Crystal & Symmetry & Method & Result \\
\hline
Al$_7$ZnCa$_2$ & P4mm & r2SCAN meta-GGA & small-sphere absorption in water over the 400–700 nm range 8.0 μm²/μm³; small-sphere absorption in water over the 700–1350 nm range 4.8 μm²/μm³ \\
AlAuPdSc & F$\bar{4}$3m & r2SCAN meta-GGA & ε″ (interband, 0.5 eV) 75; ε″ (interband, 0.75 eV) 39; ε″ (interband, 1 eV) 37; ε″ (interband, 1.25 eV) 26; ε″ (interband, 1.5 eV) 13; ε″ (interband, 2 eV) 5.5 \\
TiGeO$_3$ & R$\bar{3}$ & r²SCAN+U+rVV10 & electron effective mass in the ab plane 1.9 mₑ; c-axis electron effective mass 2.4 mₑ \\
AgKS & Pnma & r²SCAN+rVV10 & elastic constant C$_{44}$ 10.9 GPa; elastic constant C$_{55}$ 7.0 GPa; elastic constant C$_{66}$ 5.1 GPa \\
C14H10Cl2Fe2O4Si & C2/c & r²SCAN+rVV10 & electron band mass 9.60 mₑ \\
Bi$_9$La$_2$Sr & P4/mmm & r²SCAN+rVV10 & CIELAB lightness L* 86; CIELAB a* 2; color parameter b* 4; metric chroma C*$_{ab}$ 4 \\
PtY$_3$O & Cmcm & r2SCAN meta-GGA & average partial charge on yttrium by Bader partitioning 1.50 e; average partial charge on platinum by Bader partitioning -2.79 e; average partial charge on oxygen by Bader partitioning -1.56 e \\
Ga$_6$PtNi & C2/m & r2SCAN meta-GGA & computed E$_g$ 0.00 eV \\